Computed values

Crystal; Space group; System; Functional; Remark; Result
monoclinic GaNa₅Ge₂(100) slab; P2₁/m, #11; film thickness 11.1 Å; r2SCAN+SOC; doubtful: it includes the strain energy of another functional's geometry; surface energy σ 0.4 J/m²
cubic MnCs₂Cl₆; Fm3̄m, #225; neutral Mn self-interstitial (Mnᵢ), supercell of 36 atoms; TASK; -; "net μ_spin per cell 19 μ_B; maximum local spin moment 4.226 μ_B"